compound  system  functional  result
clean Cu(111) surface  Br atom (bonded to Ti, and to 2 Cu of the surface; one of 2 alike) of intact adsorbed TiBr4, surface concentration Γ = 1.14 nm⁻²  r²SCAN+rVV10  d(Br–Ti) 2.56 Å; bond length between adsorbate Br and surface Cu 2.67 Å; height h above the top non-H atom of the adsorbate-free slab 2.4 Å
SiO2(101) (α-cristobalite, single SiOH: 4.9 nm⁻²)  Br atom (bonded to Ti; one of 4 alike) of intact adsorbed TiBr4, surface concentration Γ = 0.61 nm⁻²  r²SCAN+rVV10  d(Br–Ti) 2.35 Å; height h above the top non-H atom of the adsorbate-free slab 2.0 Å